We ran r²SCAN on TiNb<sub>2</sub>Ga (space group P4/mmm) and found that its E<sub>form</sub> is -0.28 eV per atom.